Computed values

DFT (PBEsol) gives CsK$_2$Sb (cesium potassium antimonide) in Fm-3m a bulk modulus B$_0$ of 14 GPa. DFT (PBEsol) gives Ba2NiPdO6 in P3m1 a bulk modulus B$_0$ of 72 GPa. optPBE-vdW gives Ti$_3$Te$_2$ in I4/mmm a bulk modulus B$_0$ of 42 GPa. SG4 gives AgSb3 in P4/mmm a ΔE$_f$ of 0.13 eV/atom. MEAM (force field) predicts that B2 PdCu in Pm-3m (-1% biaxial strain in the (111) plane) has a lowest optical-branch frequency at the BZ center (negative for an imaginary mode) of 168.4 1/cm. EAM (force field) gives B2 PdAl in Pm-3m (biaxial ε$_∥$ = -1.2%, (001) plane) a V/N of 16.3 Å^3/atom. r2SCAN meta-GGA gives Cs$_2$TeO$_3$ (cesium tellurite) in P321 a V/N of 26.6 Å^3/atom. HSE03 predicts that NbAu2Ga in Cmmm has an electronic DOS in a window of about ±0.4 eV centered on the Fermi energy of 0.436 states/eV per atom. r2SCAN meta-GGA predicts that ordered Na$_{0.5}$Li$_{0.5}$GaSe$_2$ in I-4 has a ΔE$_f$ of -1.02 eV/atom. rVV10 gives Ge$_3$S$_5$Se in R3 (remark: doubtful: the gap is so narrow that the bands may be inverted) an electron effective mass of 0.31 m₀. N12-SX predicts that V (vanadium) in Pm-3n has a calculated band-gap energy of 0.00 eV. Experiment gives V (phase not stated) a band gap of 0 eV (metallic, no gap). HSE06+BSE gives fergusonite LaNbO4 in C2/c (+2% biaxial strain in the (010) plane) (remark: doubtful) a binding energy of the lowest zero-momentum exciton of 0.644 eV, a lowest bright exciton energy of 4.719 eV and a RI at 589 nm (incl. excitons) of 2.190. Experiment gives unstrained LaNbO4 (fergusonite, C2/c) a refractive index of 2.187 (single crystal, greatest principal value). GFN1-xTB (tight binding) predicts that GeSi7 in I-42m (+2% biaxial strain in the (001) plane) has a calculated min. direct gap of 0.337 eV. r2SCAN meta-GGA gives Rb2Li2ThO4 in C2/m (+1.5% biaxial strain in the (010) plane) a cell parameter a of 12.98 Å, a length of lattice vector b of 3.609 Å, a unit-cell parameter c of 6.837 Å, a density of 5.360 g/cm^3, a mean distance to the closest neighbouring atom of 2.244 Å and a minimum first-shell coordination distance d$_{min}$ of O of 1.961 Å. DFT (PBEsol) gives In$_2$Ge$_2$ScGaTe$_6$ in C2 (remark: without LO-TO splitting) a highest-frequency Γ mode without LO–TO splitting of 195 1/cm. r2SCAN meta-GGA gives MgCrO$_4$ (magnesium chromate) in Cmcm a calculated band-gap energy of 2.67 eV. DFT (PBEsol) predicts that cubic antiperovskite Sr3GeO in Pm-3m (remark: doubtful) has a lowest optical-branch frequency at the BZ center (negative for an imaginary mode) of 69.24 1/cm. optB88-vdW predicts that SrZnCl$_4$ in I4$_1$/a has a calculated band-gap energy of 4.24 eV. rVV10 gives InGeO$_3$ in P-31m a bulk modulus B$_0$ of 97 GPa. r2SCAN+D3(BJ)-ATM gives CdGa$_2$Se$_3$Te in P1 (remark: doubtful: it includes the strain energy of another functional's geometry) a ΔE$_f$ of -0.66 eV/atom. PET-OMat-S (machine-learned potential) predicts that YTi2Ge2 in I4/mmm (remark: without LO-TO splitting) has a highest-frequency Γ mode without LO–TO splitting of 288 1/cm. DFT-LDA predicts that TaMoB$_2$ in Amm2 has a ΔE$_f$ of -0.72 eV/atom. BEEF-vdW predicts that ordered Ga$_{0.25}$Al$_{0.75}$ in C2/m has a ΔE$_f$ of 0.04 eV/atom. DFT (PBEsol) gives corundum vanadium(III) oxide (biaxial ε$_∥$ = +2%, (11-20) plane) an electronic DOS in a window of about ±0.2 eV centered on the Fermi energy of 0.321 states/eV per atom, a spin polarization ratio near the Fermi energy of 8.85 %, a maximum spin magnetic moment on a single atom of 0.874 μ_B, an E(ε) − E(0) of 9.705 meV/atom and an average of the two in-plane principal stresses (tension taken as positive) of 8.149 GPa. Measurements on unstrained V2O3 (R-3c) find an ordered moment of 1.2 μB (for V). DFT (PBEsol) gives ordered Mg$_{0.75}$Zn$_{0.25}$Te in P-43m a V/N of 32.0 Å^3/atom. r2SCAN meta-GGA gives Na$_8$SF$_6$ in R-3 (same cell size and shape as Ag$_8$SF$_6$) a mean distance to the closest neighbouring atom of 2.204 Å and a first-shell ⟨d⟩ at the Na site of 2.158 Å. GFN1-xTB (tight binding) gives Zr$_3$Se$_2$S in R32 a bulk modulus B$_0$ of 56 GPa. DFT (PBEsol) predicts that ZnTeO$_4$ in P2/c (biaxial ε$_∥$ = +2.4%, (010) plane) (remark: without LO-TO splitting) has a highest-frequency Γ mode without LO–TO splitting of 725 1/cm. r2SCAN meta-GGA gives ScAu$_2$Sn in P4/mmm a V/N of 19.6 Å^3/atom. r2SCAN+D3(BJ) gives Mg$_2$Al$_2$S$_3$Te$_2$ in P-3m1 (-2.4% (0001) biaxial strain, out-of-plane dimension fixed) (remark: without LO-TO splitting) a highest-frequency Γ mode without LO–TO splitting of 588 1/cm. DFT (PBEsol) gives Mn$_3$FeNi$_2$ in P4/mmm (biaxial ε$_∥$ = -3%, (110) plane) a lowest optical-branch frequency at the BZ center (negative for an imaginary mode) of 141.7 1/cm. r2SCAN meta-GGA gives RbKAlF5 in Pmmm (+4.5% shear strain between [010] and [100]) a lowest optical-branch frequency at the BZ center (negative for an imaginary mode) of 73.93 1/cm, a mean high-frequency relative permittivity of 1.838 and a polarization-averaged long-wavelength refractive index of 1.356.